Calculated properties

NaMoRe2O6 (space group P-1) by r²SCAN => volumetric mass density 7.62 g cm⁻³, ΔE vs. competing phases 57 meV atom⁻¹, cohesion energy 5.67 eV per atom